{"formula": "Y8GaAs3Se4", "sg": "R-3m", "xc": "r2SCAN", "shortest Y–Ga bond length [Å]": 2.83, "shortest Y–As bond length [Å]": 2.86, "shortest Y–Se bond length [Å]": 2.95}
{"formula": "RbMnBi", "sg": "P4/nmm", "xc": "r²SCAN+rVV10", "B/G": 1.77, "longitudinal sound velocity [km s⁻¹]": 2.61, "shear sound velocity [km s⁻¹]": 1.48, "mean acoustic wave velocity [km s⁻¹]": 1.65, "Debye temperature [K]": 153, "minimum lattice thermal conductivity κ_min [W m⁻¹ K⁻¹]": 0.30}
{"formula": "3R-NbS2", "sg": "R3m", "xc": "r²SCAN+rVV10", "ab-plane hole mass [m₀]": 1.9, "c-axis hole effective mass [m₀]": 6.6}
{"formula": "orthorhombic In2Pd5Ge", "sg": "Pbam", "xc": "r2SCAN", "absorptive part ε2 of the interband dielectric function averaged from 800 to 2500 nm": 46}
{"formula": "tetragonal Ni8Te", "sg": "I4/mmm", "xc": "r2SCAN", "logarithmic volume derivative of the magnetic moment": 2.42, "B [GPa]": 187}
{"formula": "C4H8MnN2O6", "sg": "C2/c", "xc": "r²SCAN+U+rVV10", "m*h,b [m₀]": 7.4, "hole eff. mass (12° from ab-plane normal) [m₀]": 48}
{"formula": "tetragonal Ni2Y5Si", "sg": "I4/mcm", "xc": "r2SCAN", "average Bader volume per Y atom [Å^3]": 18.6, "average Bader volume per Ni atom [Å^3]": 26.7, "average Bader volume per Si atom [Å^3]": 37.0}
{"formula": "monoclinic FeSrTl2Cl6", "sg": "P2_1/c", "xc": "r²SCAN+U+rVV10", "zz component of the Fe electric-field-gradient tensor in its principal axis system [×10²¹ V/m²]": 20.1, "asymmetry parameter η of the Fe EFG tensor": 0.04}
{"formula": "monoclinic C6H8N2O4S", "sg": "P2_1/m", "xc": "r²SCAN+rVV10", "splitting of the top two valence bands [eV]": 0.16}
{"formula": "orthorhombic PdCaSi2", "sg": "Immm", "xc": "r2SCAN", "DOS at the Fermi level [per eV per atom]": 0.31}
{"formula": "Ag2V3SbS6", "sg": "Amm2", "xc": "r2SCAN", "shortest V–S bond length [Å]": 2.33, "shortest Ag–S bond length [Å]": 2.60, "shortest Sb–S bond length [Å]": 2.66}
{"formula": "monoclinic Sc4SeS5", "sg": "C2/m", "xc": "r2SCAN", "bulk modulus B0 [GPa]": 57}
{"formula": "trigonal V2PmCs3O8", "sg": "P-3m1", "xc": "r2SCAN", "electron DOS effective mass [m₀]": 2.1, "conduction band effective density of states Nc at 300 K [cm^-3]": 7.6e+19, "energy separation to the next conduction band [eV]": 0.00, "hole mass [m₀]": 5.8, "hole DOS mass mdh [m₀]": 17, "hole effective density of states (Nv) at 300 K [cm^-3]": 1.7e+21}
{"formula": "tetragonal NiCuTeO6", "sg": "P4_2nm", "xc": "r²SCAN+U", "Te 5p electron count per atom (filled states)": 1.2, "Te 5p-band center vs. EF (occupied states) [eV]": -5.97, "O 2p electron count per atom (filled states)": 5.0, "O 2p-band center vs. EF (occupied states) [eV]": -3.22}
{"formula": "Sc4NiPt2Zn", "sg": "R-3m", "xc": "r2SCAN", "DOS at the Fermi level (SOC included) [per eV per atom]": 0.64, "spin-orbit-corrected cohesive energy E_coh [eV/atom]": 4.94}
{"formula": "KRhSnO4", "sg": "Imma", "xc": "r2SCAN", "E above hull [meV/atom]": 135, "cohesive energy (E_coh) [eV/atom]": 4.41, "crystallographic density Dx [g/cm^3]": 5.51, "energy of formation including the spin-orbit interaction [eV/atom]": -1.425}